Computed values

antiferrodistortive O3SrTi, oxygen–titanium divacancy (VO–VTi), charge -1, spin 1/2, on the O site with 4 Sr and 2 Ti at a mean 2.49 Å, about C1 symmetry, nucleus: Sr with 12 O at 2.64 to 3.02 Å, 3.02 Å from the atom with the most spin
functional: PBEsol on HSE06 geometries
remark: this charge is never the stable one; some of the distortion may be the host's own; the isotropic part lacks core polarization
a_iso(⁸⁷Sr): 0.76 MHz
axial hyperfine constant b(⁸⁷Sr) (with A∥ = a + 2b): -0.17 MHz

Hf substituting for one Rh atom 0.7 Å beneath the stepped Rh(211) surface
functional: BEEF-vdW on rescaled rev-vdW-DF2 geometries
remark: the same calculation in rev-vdW-DF2 missed its lab check on pure metals
substitution energy of Hf for Rh relative to bulk Hf and bulk Rh: -2.70 eV
E_seg (vs. equivalent site 4.5 Å deep, negative when this site is preferred): -0.39 eV

diamond cubic Si in Fd-3m, substitutional Ag dopant (AgSi)
functional: DD-RSH-CAM
maximum stable charge state, q_max: 1 e
lowest stable defect charge state: -1 e

C-precovered Mo(110) (8.9 C per nm²) with adsorbed MoO2I, simulation cell of 1.12 nm² in the surface plane
functional: RPBE//rev-vdW-DF2
remark: the same calculation in rev-vdW-DF2 missed its lab check on clean surfaces; the surface itself rearranges; the layer rearranges into a higher form than its reference, and a lower one may exist; a bond is so stretched that an adsorbate may be little more than its pieces; an adsorbed state may be short-lived; the layer has a lower arrangement that the search missed; may include a further rebuilding of the surface
E_ads − E_ads(clean surface), positive if weaker: -0.17 eV

amorphous indium gallium zinc oxide with an atomic ratio of In:Ga:Zn = 3:1:1, In atom (bonded to 5 O; 3.74 Å from the defect) at an O vacancy holding one H (charge -1; as H on metal; the missing O was bonded to 2 In and 1 Zn; nearest metals Ga at 1.1 Å, Zn at 1.8 Å, Zn at 2.0 Å, In at 3.3 Å and Zn at 3.4 Å)
functional: r2SCAN
remark: not checked against measurements; a learned potential made the glass; it may ionize in a larger cell; metals trap two of the electrons, and in HSE06 such forms are almost never as stable as charge +1; without the cell's charged background, about 0.2 eV higher per unit of positive charge; with the core hole its sign may differ
In 1s binding energy shift in the initial-state approximation, relative to the In mean in the pristine film: -0.12 eV
initial-state indium 1s core-electron binding energy minus that of the same atom without the defect: -0.01 eV

diffusion of the Si self-interstitial in bulk Pnma NiSi
functional: rev-vdW-DF2
remark: the same calculation in r2SCAN missed its lab check; the defect's lowest form includes an antisite, and might come apart
diffusion barrier: 1.15 eV

monoclinic HfO2(-111) hydroxylated to 2.3 bridged and 2.3 terminal OH groups/nm², C atom (in C2H3O2; bonded to 2 O and C) of reacted acetic acid (split into C2H3O2 (on Hf) and H (on O)), surface coverage 0.76 nm⁻²
functional: r2SCAN ΔSCF on r2SCAN+rVV10 geometries
remark: not checked against measurements; other products may be lower; less sure, as electrons probably drifted into a level that the hole pulls down
ΔBE(C 1s) vs. C bonded to 2 O and C in AcOH(g): -1.31 eV
relaxation contribution to the C 1s chemical shift, referenced to carbon bonded to 2 O and one C in the free AcOH molecule: -1.97 eV

dissociation of gaseous V(SH)3 into V(SH)2 and SH
functional: r2SCAN-D4//ωB97X-D3(BJ)
remark: not checked against measurements
bond dissociation energy at 0 K: 3.16 eV

the fourth transition state in the aqueous cleavage of the Si-Ge bond of SiHF2-GeH3 (a cluster model of SiGe) by HF2⁻, 3 further explicit waters, etchant at 1 mol/L, associative path; at this point: H transfer
functional: ωB97M-V/SMD//B3LYP-D4
IAO-derived charge of the silicon center: 1.80 e
IAO charge q(Ge) of the leaving atom: -0.26 e

a-InGaO (In:Ga = 3:1), mean spectrum of 8 random O atoms, defect-free quenched configuration #3, spectral broadening 1 eV, measured ZnO peak used as the energy calibration standard
functional: r2SCAN with a full core hole
remark: such values missed their lab check; a learned potential made the glass
O K-edge onset energy (σ = 0.25 Mb): 531.75 eV
O K-edge XAS centroid (528–548 eV): 538.26 eV
position of the 1st of 2 absorption peaks at the O K edge: 533.8 eV
position of the 2nd of 2 oxygen K-edge absorption peaks: 538.4 eV

Al(N(CH3)2)3Cl adsorbed on Al/Co-terminated CoAl(110)
functional: RPBE//rev-vdW-DF2
remark: the same calculation in rev-vdW-DF2 missed its lab check
formation energy relative to Al(s), CH4(g), NH3(g), HCl(g) and H2(g): 5.68 eV

wurtzite Al0.75Sc0.25N with P on 8.33% of the anion sites, stress-free, one quasi-random Al36Sc12P4N44 cell
functional: r2SCAN+rVV10
static relative permittivity εr normal to c at constant strain: 10.05
static dielectric constant parallel to c at constant strain, ε∥^S: 14.06

hydroxylated monoclinic ZrO2(-111), with 4.5 bridging OH per nm², reaction O-H* + HfCp2Me2 → O-Hf(C5H5)2Me* + CH4 (HfCp2Me2 = bis(cyclopentadienyl)dimethylhafnium), 1.33 nm² cell, gas at 10 Pa
functional: transition-state theory on r2SCAN+rVV10
remark: this method missed its lab check on sticking probabilities
log10 of the reverse rate constant in s⁻¹ at 250 °C: -7.6
log10 of the reactive sticking probability at 250 °C: -0.3

amorphous InGaZnO4 of low density (5.53 g/cm³), Ga atom (bonded to 4 O at 1.77 to 1.93 Å), defect-free, quenched sample 4
functional: HSE06 on r2SCAN geometries
remark: such values missed their lab check; a learned potential made the glass
C_Q(⁷¹Ga): -27.3 MHz

isolated Al adatom on cubic L1_2 Al3Zr(100) with mixed Al/Zr termination, bulk-terminated, minimum-surface-energy termination
functional: PBEsol + transition-state theory with r2SCAN vibrations
remark: the same calculation in r2SCAN missed its lab check on pure metals' adatoms
log10 of the surface-defect hopping diffusivity in cm²/s at 300 °C: -5.6
log10(δD_s / cm³ s⁻¹) at 100 °C, stoichiometric crystal: -28.4
log10(δD_s / cm³ s⁻¹) at 300 °C, stoichiometric crystal: -21.7
log10(δD_s / cm³ s⁻¹) at 400 °C, stoichiometric crystal: -19.8

hydroxylated wz-ZnO(0001) (5.6 μ-OH nm⁻²), Al atom (in AlCl2; bonded to 2 Cl, and to 2 O of the surface) of the adsorbed product of the step O-H* + AlCl3 → O-AlCl2* + HCl, surface coverage 0.92 nm⁻²
functional: HSE06 ΔSCF on r2SCAN+rVV10 geometries
remark: not checked against measurements; the slab has an unscreened polarization field; the product may have lower forms
Al 2p3/2 XPS peak shift in binding energy, referenced to Al with 3 bonded Cl neighbours in AlCl3 vapour: -5.21 eV